Calculated properties

## Ba₄NiO₆ (barium nickel oxide) (R3̄c), for T = 600 K
r²SCAN+U results
lattice thermal conductivity (a): 1.6 W/(m K)
lattice thermal conductivity (b): 1.6 W/(m K)
lattice thermal conductivity (c): 1.8 W/(m K)

## borcarite Ca₄Mg[B₄O₆(OH)₆](CO₃)₂, conduction electrons
HSE06 + SOC results
Seebeck coefficient at 600 K (doping 1e+18 per cm³): -639 μV/K
Seebeck coefficient at 600 K (doping 1e+19 per cm³): -441 μV/K
Seebeck coefficient at 600 K (doping 1e+20 per cm³): -245 μV/K
Seebeck coefficient at 600 K (doping 1e+21 per cm³): -61 μV/K

## Ho₂(C₂O₄)(HPO₃)₂·4H₂O (P1̄)
DFT (r2SCAN) results
electronic permittivity: 2.60
ionic permittivity: 3.46
refractive index: 1.61
birefringence: 0.087
reflectance below the gap: 0.055
electronic polarisability: 25.5 Å³ per formula unit

## Ti2V4O9 (P-3c1)
r²SCAN+U results
highest phonon frequency: 680 cm-1
highest longitudinal phonon frequency at gamma: 675 cm-1
mean phonon frequency: 381 cm-1
Debye temperature of the mean phonon frequency: 731 K
widest phonon gap: 0 cm-1
zero point energy: 70.9 meV/atom

## NaFe(SO₄)F·2H₂O (P2₁/m)
r²SCAN+U results
formation energy: -1.62 eV per atom

## EuH₂ (europium hydride) (Pnma)
r²SCAN and HSE06 results
electronic permittivity: 5.30
ionic permittivity: 4.98
refractive index: 2.30
birefringence: 0.091
reflectance below the gap: 0.156
electronic polarisability: 5.64 Å³ per formula unit

## orthorhombic OsB₂, conduction electrons
HSE06 + SOC results
highest power factor over relaxation time (300 K): 0.037 ×10¹⁰ W/(m K² s)
highest power factor over relaxation time (600 K): 0.15 ×10¹⁰ W/(m K² s)
highest power factor over relaxation time (900 K): 0.36 ×10¹⁰ W/(m K² s)

## AgPdZr₂F₁₁ (silver palladium zirconium fluoride) (C2/m)
r²SCAN and HSE06 results
remark: has imaginary modes
static dielectric constant: 9.5